Relaxed structures from a DFT study of these cases:
- S in place of one Co atom in the top plane of the Co/Si-terminated CoSi2(110) surface
- S in place of one Co atom 1.9 Å below the Co/Si-terminated CoSi2(110) surface
- S in place of one Co atom 3.8 Å below the Co/Si-terminated CoSi2(110) surface

They can include metastable forms, forms that only their symmetry keeps from distorting, and reference structures, such as a clean host or a free molecule. Many lattices were held, and may come from another functional. Learned potentials proposed many of the starting structures, and made any amorphous part.

A slab (23 Co, 1 S and 48 Si atoms), relaxed in rev-vdW-DF2 with the first 24 atoms held:
72
Lattice="9.2596 0 0 -3.0865 8.73 0 0 0 23" pbc="T T F"
Si 0.772 1.091 5.5
Co 3.086 1.091 5.5
Si 5.401 1.091 5.5
Co 0 3.274 5.5
Si 2.315 3.274 5.5
Si 6.945 3.274 5.5
Si -0.772 5.456 5.5
Si 3.858 5.456 5.5
Co 6.173 5.456 5.5
Si 0.772 7.639 5.5
Co 3.086 7.639 5.5
Si 5.402 7.639 5.5
Co 0 0 7.39
Si 2.315 0 7.39
Si 6.945 0 7.39
Si -0.772 2.183 7.39
Si 3.858 2.183 7.39
Co 6.173 2.183 7.39
Si 0.772 4.365 7.39
Co 3.087 4.365 7.39
Si 5.401 4.365 7.39
Si -2.315 6.548 7.39
Co 0 6.548 7.39
Si 2.315 6.548 7.39
Si 0.769 1.087 9.287
Co 3.089 1.098 9.27
Si 5.4 1.095 9.285
Co 0.006 3.278 9.27
Si 2.32 3.281 9.289
Si 6.948 3.275 9.282
Si -0.768 5.456 9.285
Si 3.863 5.464 9.273
Co 6.177 5.46 9.303
Si 0.772 7.642 9.282
Co 3.088 7.644 9.303
Si 5.409 7.649 9.299
Si 8.473 2.169 11.131
Si -0.779 8.712 11.131
Si 3.852 2.198 11.166
Co 6.159 2.194 11.173
Si 0.789 4.364 11.166
Co 3.108 4.396 11.179
Si 5.418 4.386 11.209
Co 0.016 6.538 11.173
Si 6.95 6.524 11.193
Si 2.329 6.57 11.209
Si 3.835 8.727 11.193
Co 6.172 8.729 11.2
Co 3.034 1.074 12.983
Co 0.001 3.219 12.983
Si 5.401 7.639 13.03
Si 5.34 1.094 13.057
Si 2.302 3.256 13.061
Si 6.94 3.254 13.084
Si -0.748 5.399 13.057
Si 3.834 5.421 13.126
Si 0.754 7.628 13.084
Co 6.177 5.476 13.164
Co 3.103 7.649 13.164
Si 0.696 0.985 13.268
Si 2.405 0.012 14.919
Co 6.199 2.061 14.927
Si -0.791 2.272 14.919
Si 5.313 4.202 14.862
Co 3.024 4.277 14.936
Si 2.19 6.41 14.862
Co -0.124 6.531 14.926
Si 3.842 2.092 14.988
Si 0.692 4.32 14.988
Si 6.826 6.741 14.967
Si 4.08 8.683 14.967
S 5.358 7.577 16.403

A slab (23 Co, 1 S and 48 Si atoms), relaxed in rev-vdW-DF2 with the first 24 atoms held:
72
Lattice="9.2596 0 0 -3.0865 8.73 0 0 0 23" pbc="T T F"
Si 0.772 1.091 5.5
Co 3.086 1.091 5.5
Si 5.401 1.091 5.5
Co 0 3.274 5.5
Si 2.315 3.274 5.5
Si 6.945 3.274 5.5
Si -0.772 5.456 5.5
Si 3.858 5.456 5.5
Co 6.173 5.456 5.5
Si 0.772 7.639 5.5
Co 3.086 7.639 5.5
Si 5.402 7.639 5.5
Co 0 0 7.39
Si 2.315 0 7.39
Si 6.945 0 7.39
Si -0.772 2.183 7.39
Si 3.858 2.183 7.39
Co 6.173 2.183 7.39
Si 0.772 4.365 7.39
Co 3.087 4.365 7.39
Si 5.401 4.365 7.39
Si -2.315 6.548 7.39
Co 0 6.548 7.39
Si 2.315 6.548 7.39
Si 0.761 1.077 9.311
Co 3.082 1.091 9.28
Si 5.392 1.097 9.285
Co 0.001 3.269 9.28
Si 2.313 3.271 9.292
Si 6.938 3.273 9.288
Si -0.762 5.449 9.285
Si 3.862 5.461 9.293
Co 6.179 5.455 9.264
Si 0.773 7.632 9.288
Co 3.084 7.644 9.265
Si 5.409 7.65 9.308
Si 6.927 0.002 11.149
Si -2.307 6.531 11.149
Si 3.834 2.161 11.208
Co 6.157 2.185 11.182
Si 8.476 2.203 11.17
Si 0.761 4.334 11.208
Co 3.084 4.36 11.188
Si 5.397 4.381 11.17
Co 0.008 6.533 11.182
Si 2.332 6.548 11.17
Si -0.748 8.725 11.17
Co 6.172 8.728 11.256
Si 0.804 1.136 13.023
Co 6.192 5.488 13.024
Co 3.112 7.666 13.024
Co 3.037 1.052 13.11
Si 5.394 1.123 13.092
Co -0.019 3.213 13.11
Si 2.33 3.294 13.124
Si 6.899 3.272 13.089
Si -0.738 5.459 13.092
Si 3.859 5.456 13.112
Si 0.787 7.594 13.089
Si 5.377 7.602 13.071
Si 3.847 2.207 15.01
Co 6.166 2.17 14.992
Si 0.799 4.361 15.01
Co 3.101 4.384 14.965
Si 5.423 4.4 14.989
Co -0.007 6.536 14.993
Si 2.343 6.579 14.99
Si 2.794 0.008 15.128
Si -0.922 2.635 15.128
Si 6.986 6.256 15.073
Si 3.572 8.671 15.073
S 5.888 8.325 15.343

A slab (23 Co, 1 S and 48 Si atoms), relaxed in rev-vdW-DF2 with the first 24 atoms held:
72
Lattice="9.2596 0 0 -3.0865 8.73 0 0 0 23" pbc="T T F"
Si 0.772 1.091 5.5
Co 3.086 1.091 5.5
Si 5.401 1.091 5.5
Co 0 3.274 5.5
Si 2.315 3.274 5.5
Si 6.945 3.274 5.5
Si -0.772 5.456 5.5
Si 3.858 5.456 5.5
Co 6.173 5.456 5.5
Si 0.772 7.639 5.5
Co 3.086 7.639 5.5
Si 5.402 7.639 5.5
Co 0 0 7.39
Si 2.315 0 7.39
Si 6.945 0 7.39
Si -0.772 2.183 7.39
Si 3.858 2.183 7.39
Co 6.173 2.183 7.39
Si 0.772 4.365 7.39
Co 3.087 4.365 7.39
Si 5.401 4.365 7.39
Si -2.315 6.548 7.39
Co 0 6.548 7.39
Si 2.315 6.548 7.39
Si 0.768 1.069 9.308
Co 3.086 1.091 9.282
Si 5.404 1.113 9.308
Si 6.959 3.248 9.276
Co 0.009 3.267 9.286
Si 2.335 3.284 9.308
Si -0.743 5.452 9.276
Si 3.829 5.461 9.276
Co 6.173 5.456 9.318
Si 0.752 7.629 9.308
Co 3.077 7.646 9.286
Si 5.387 7.665 9.276
Si 5.351 4.294 11.051
Si -2.265 6.619 11.051
Si 2.337 0.031 11.187
Si 6.91 0.011 11.17
Si -0.737 2.172 11.169
Si 3.836 2.152 11.187
Co 6.18 2.223 11.242
Si 0.793 4.336 11.17
Co 3.122 4.385 11.242
Co -0.036 6.528 11.242
Si 2.293 6.577 11.17
Co 6.166 8.69 11.242
Co 3.087 1.091 13.069
Co -0.008 3.279 13.059
Co 3.093 7.634 13.059
Si 0.78 1.093 13.16
Si 5.392 1.09 13.16
Si 7.02 3.066 13.163
Si 2.316 3.265 13.16
Si -0.551 5.455 13.163
Si 3.637 5.458 13.163
S 6.173 5.456 13.225
Si 0.77 7.648 13.16
Si 5.326 7.846 13.163
Si 2.349 0.049 15.023
Si 3.822 2.134 15.023
Co 6.19 2.215 15.018
Co 3.11 4.393 15.018
Co -0.025 6.52 15.017
Co 6.154 8.698 15.018
Si -0.693 2.226 15.082
Si 0.756 4.275 15.082
Si 2.329 6.637 15.082
Si 3.778 8.687 15.081
Si 5.378 4.334 15.302
Si -2.293 6.58 15.302

A slab (23 Co, 1 S and 48 Si atoms), relaxed in rev-vdW-DF2 with the first 24 atoms held:
72
Lattice="9.2596 0 0 -3.0865 8.73 0 0 0 23" pbc="T T F"
Si 0.772 1.091 5.5
Co 3.086 1.091 5.5
Si 5.401 1.091 5.5
Co 0 3.274 5.5
Si 2.315 3.274 5.5
Si 6.945 3.274 5.5
Si -0.772 5.456 5.5
Si 3.858 5.456 5.5
Co 6.173 5.456 5.5
Si 0.772 7.639 5.5
Co 3.086 7.639 5.5
Si 5.402 7.639 5.5
Co 0 0 7.39
Si 2.315 0 7.39
Si 6.945 0 7.39
Si -0.772 2.183 7.39
Si 3.858 2.183 7.39
Co 6.173 2.183 7.39
Si 0.772 4.365 7.39
Co 3.087 4.365 7.39
Si 5.401 4.365 7.39
Si -2.315 6.548 7.39
Co 0 6.548 7.39
Si 2.315 6.548 7.39
Si 0.768 1.062 9.303
Co 3.086 1.091 9.296
Si 5.405 1.121 9.303
Co 0.026 3.255 9.289
Si 2.341 3.287 9.303
Si 6.957 3.274 9.267
Si -0.767 5.445 9.267
Si 3.853 5.468 9.267
Co 6.172 5.457 9.304
Si 0.744 7.625 9.303
Si 5.388 7.64 9.267
Co 3.06 7.658 9.289
Si 6.931 0.045 11.151
Si -0.755 2.142 11.155
Si 3.868 2.196 11.159
Co 6.188 2.253 11.199
Si 0.815 4.363 11.155
Co 3.146 4.4 11.199
Si 5.428 4.404 11.219
Co -0.062 6.51 11.199
Si 2.268 6.546 11.151
Si 6.916 6.51 11.219
Si -0.781 8.716 11.159
Co 6.159 8.662 11.199
Co 3.087 1.091 12.999
Co -0.04 3.302 12.994
Co 3.127 7.61 12.982
Si 0.776 1.119 13.058
Si 5.399 1.06 13.056
Si 2.291 3.26 13.058
Si 6.934 3.314 13.122
Si -0.813 5.453 13.122
Si 3.901 5.459 13.121
Si 5.413 7.597 13.12
Si 0.8 7.652 13.056
Co 0.014 0.052 14.88
Co 6.158 2.124 14.881
Si -0.757 2.193 14.925
Si 0.766 4.348 14.924
Co 3.042 4.334 14.881
Si 5.33 4.258 14.855
Co 0.05 6.581 14.88
Si 2.328 6.571 14.924
Si -2.238 6.651 14.854
Si 3.841 8.71 14.924
Si 2.356 0.059 14.991
Si 3.816 2.124 14.991
S 6.175 5.455 16.453

A slab (23 Co, 1 S and 48 Si atoms), relaxed in rev-vdW-DF2 with the first 24 atoms held:
72
Lattice="9.2596 0 0 -3.0865 8.73 0 0 0 23" pbc="T T F"
Si 0.772 1.091 5.5
Co 3.086 1.091 5.5
Si 5.401 1.091 5.5
Co 0 3.274 5.5
Si 2.315 3.274 5.5
Si 6.945 3.274 5.5
Si -0.772 5.456 5.5
Si 3.858 5.456 5.5
Co 6.173 5.456 5.5
Si 0.772 7.639 5.5
Co 3.086 7.639 5.5
Si 5.402 7.639 5.5
Co 0 0 7.39
Si 2.315 0 7.39
Si 6.945 0 7.39
Si -0.772 2.183 7.39
Si 3.858 2.183 7.39
Co 6.173 2.183 7.39
Si 0.772 4.365 7.39
Co 3.087 4.365 7.39
Si 5.401 4.365 7.39
Si -2.315 6.548 7.39
Co 0 6.548 7.39
Si 2.315 6.548 7.39
Si 0.822 1.162 9.149
Si 5.351 7.568 9.149
Co 3.06 1.083 9.303
Si 5.38 1.119 9.29
Co 0.001 3.247 9.303
Si 2.334 3.301 9.302
Si 6.911 3.285 9.29
Si -0.738 5.446 9.291
Si 3.839 5.429 9.302
Co 6.172 5.484 9.303
Si 0.793 7.611 9.29
Co 3.113 7.647 9.303
Si 2.509 0.004 11.203
Si 3.872 2.19 11.219
Co 6.193 2.169 11.227
Si -0.832 2.366 11.204
Si 5.4 4.35 11.219
Si 0.774 4.38 11.219
Co 3.087 4.365 11.207
Si 7.006 6.364 11.204
Si 2.301 6.54 11.219
Co -0.019 6.561 11.227
Si 3.665 8.726 11.203
S 0 0 11.268
Co 3.053 1.077 13.062
Co -0.001 3.237 13.063
Co 6.175 5.493 13.062
Co 3.122 7.653 13.062
Si 5.388 1.115 13.2
Si 2.337 3.305 13.159
Si 6.918 3.279 13.2
Si 3.837 5.425 13.159
Si -0.744 5.451 13.2
Si 0.787 7.615 13.2
Si 0.837 1.183 13.454
Si 5.338 7.547 13.454
Si 3.808 2.137 15.049
Co 6.154 2.197 15.04
Si 0.746 4.303 15.049
Co 3.087 4.365 15.022
Si 5.428 4.428 15.049
Co 0.021 6.534 15.04
Si 2.367 6.593 15.049
Co 0.001 0 15.1
Si 2.408 0.034 15.119
Si -0.771 2.281 15.119
Si 6.945 6.448 15.119
Si 3.767 8.697 15.119
